DFT results

| Compound | Space group | System | Theory | Lattice constant a [Å] | Lattice constant c [Å] | Mean distance from the doped site to its 12 nearest neighbours [Å] | Change in volume per atom [%] |
|---|---|---|---|---|---|---|---|
| ZrTiInN | P-6m2 | Cd substituting for In (next to 6 In and 6 Ti), 1 in 8 | PBE | 3.191 | 14.60 | 3.105 | -0.013 |